First-principles data

| formula | space group | method | result |
|---|---|---|---|
| MgAu2Al | Fm-3m | r²SCAN | E_form -0.48 eV atom⁻¹ |
| tetragonal Li₂BeI₄ | I4̄2m | r2SCAN+rVV10 | mean Li Bader volume 4.1 Å³; mean Be Bader volume 2.7 Å³; mean I Bader volume 54.7 Å³ |